Q: What does r2SCAN meta-GGA give for an extra Be atom in amorphous Mo2C (relaxed from the largest voids, mean over sites) (remark: a learned potential made the glass)?
A: The magnetic moment of Be (at rest) is 0 μB and the distance from Be to its nearest atom (at rest) is 1.81 Å.

Q: What does r²SCAN + T-matrix give for Cr on Zn's site in ZnInGaO4 (R3m) (ordered model, charge +2, 2 unpaired electrons) (remark: not checked against measurements; the defect's scattering is probably a little low; a charged defect's resonance can depend on the cell's size; leaves out scattering by the defect's spin or reorientation; the real, disordered material conducts heat much less well)?
A: The lowest resonant phonon-scattering frequency (sharp or broad, from the scattering phase shifts) is 2.5 THz.

Q: What does rev-vdW-DF2 give for the band of the antisymmetric deformation of CH3 bonded to Al and Rh (the lower in wavenumber of 2 such; one mode per cell) at the reacting site before the step Cl* + AlMe2* → AlMe2Cl (earlier: AlMe2Cl monomer dissociates at its bond to Cl) on bare Rh(111) surface (cell area 1.0 nm²) (remark: such values missed their lab check in r2SCAN+rVV10)?
A: The harmonic wavenumber is 1362 cm-1.

Task: estimate the RPBE result for bulk diffusion of Sb in Ru (remark: the same calculation in r2SCAN missed its lab check).
Answer: activation energy including any defect formation 4.40 eV

Q: What does PBE0-D3(BJ)//ωB97X-D3(BJ) give for the gas-phase dissociative ionization e⁻ + Ti(NCO)(NMe2)3 → Ti(NMe2)3 + NCO⁺ + 2 e⁻ (remark: not checked against measurements)?
A: The thermochemical threshold energy at 0 K is 16.62 eV.

Task: estimate the ωB97M-V/C-PCM//B3LYP-D4 result for the F⁻/NH$_{4}$⁺ etching of the Si-H bond of the SiH(GeH$_{3}$)$_{2}$-H cluster (model for SiGe) in water (associative mechanism, 3 additional explicit waters, preformed etchant complex at 1 mol/L) (remark: this method missed its lab check).
Answer: Gibbs energy of the reactant complex relative to the separated reactants (25 °C) 44.5 kJ/mol, Gibbs energy of the first transition state relative to the separated reactants (Si-F forms, 25 °C) 67.2 kJ/mol, Gibbs energy of the intermediate relative to the separated reactants (adduct, 25 °C) 48.3 kJ/mol, Gibbs energy of the second transition state relative to the separated reactants (Si-H breaks and H transfer, 25 °C) 99.3 kJ/mol and Gibbs energy of the product complex relative to the separated reactants (25 °C) -13.1 kJ/mol

Q: What does RPBE on r²SCAN geometries give for Fe replacing Mo in MoC (P$\bar{6}$m2, #187) (rich limits from the elemental reference phases or the onset of spontaneous vacancy formation, neglecting secondary compound phases) (remark: not checked against measurements)?
A: The solution energy (Mo-rich, Fe from bulk Fe) is 1.70 eV and the solution energy (C-rich, Fe from bulk Fe) is 1.34 eV.

Task: estimate the r²SCAN+rVV10 result for the reaction Si-O + H2S → Si-SH + H-O of one molecule with one Si-O bond in low-k organosilicate glass (SiCOH) with a 1:3 CH3:Si ratio (Si$_{30}$C$_{10}$O$_{55}$H$_{30}$ supercell) (representative scissile bond of 1.62 Å, attacked Si center 4-fold coordinated by O, departing O 2-fold by Si with a bond angle of 136°) (remark: this method missed its lab check on reaction energies; the glass is a bond-switching model).
Answer: reaction energy (from the free gas and the empty glass, negative if favourable) 1.24 eV

Q: What does HSE06 ΔSCF on r²SCAN+rVV10 geometries give for a C atom (in C2H6N; bonded to 3 H and N; one of 2 alike) of reacted Ta(NMe2)5 (split into C8H24N4Ta (on Al and N) and C2H6N (on Al)) on pristine AlN (10$\bar{1}$0) facet (at a coverage of 0.59/nm²) (remark: its lab check passed, but had no case like this; other products may be lower)?
A: The core-level C 1s binding energy (from the vacuum level of the adsorbate-free surface, calibrated to one measured line) is 290.10 eV.

Task: estimate the r2SCAN meta-GGA result for Pd replacing Si in IrSi (Pnma, #62).
Answer: Bader charge of Pd -0.20 e, magnetic moment of Pd 0 μB, relaxation volume 4.2 Å³, shortest Pd-Si distance 2.56 Å and shortest Pd-Ir distance 2.62 Å

Task: estimate the r²SCAN+rVV10 + transition-state theory with a kT/h prefactor result for near-interfacial V_O in an amorphous Al$_{2}$O$_{3}$/SiO$_{2}$ bilayer, both layers amorphous (0.9 Å into the amorphous SiO2 from interface 1, total charge 0, reaction: Si-Si + H2O → Si-OH + H-Si) (remark: one path at one site in one model; an end point may not be fully relaxed; more than one step, with one saddle converged; not checked against measurements).
Answer: log10 of the zero-point-corrected forward rate per second (at 125 °C) -9.7 and log10 of the zero-point-corrected forward rate per second (at 400 °C) -0.2

Task: estimate the HSE06+rVV10 on r²SCAN+rVV10 geometries result for isolated Zr atom on substrate-free 1H-MoTe$_{2}$ single layer with a through-thickness Te divacancy, one Te atom missing from each face at the same lateral site (remark: not checked against measurements; a trap on the path costs more to leave; leaving the opening costs more).
Answer: barrier to pass through the sheet from where it lands 0.83 eV

Q: What does r²SCAN+rVV10 + harmonic transition-state theory on rescaled rev-vdW-DF2 geometries and vibrations give for outward C migration at the mixed Si/Ti termination of C54-TiSi$_{2}$(131) (axis order a < b < c, 1.4 C·nm⁻², most stable subsurface site within the first 2.15 Å → most stable surface site) (remark: not checked against measurements; a host atom moved far off its site; a lower minimum on the inner side makes the barrier from there higher; the highest saddle may be that of a move along the surface; rough, as the saddle is mainly a motion of other atoms; the saddle leads to a state with a displaced host atom)?
A: The log10 of the rate constant in s⁻¹ (200 °C) is 9.4, the log10 of the rate constant in s⁻¹ (300 °C) is 10.0 and the log10 of the rate constant in s⁻¹ (400 °C) is 10.4.

Task: estimate the RPBE//rev-vdW-DF2 result for splitting of chemisorbed SiH$_{2}$F$_{2}$ into adsorbed SiH$_{2}$F and a fluorine adatom on Si-terminated Mo$_{5}$Si$_{3}$(110) (remark: not checked against measurements).
Answer: reaction energy (each species adsorbed separately) -0.03 eV

Task: estimate the r²SCAN+rVV10 result for the reaction SiH2Cl2(g) + NH2* → NH(SiH2Cl)* + HCl(g) (exchange with a surface group; the two bonds swap partners) at a surface Ga atom on GaN (10$\bar{1}$0) surface, otherwise clean (neighbouring N site occupied by H, cell area 1.32 nm²).
Answer: length of the new Si-N bond in the product 1.67 Å

Task: estimate the CCSD(T)//ωB97X-D3(BJ) result for the gas-phase dissociation MoCpBr2 → MoCpBr + Br (remark: not checked against measurements).
Answer: bond dissociation energy at 0 K 3.31 eV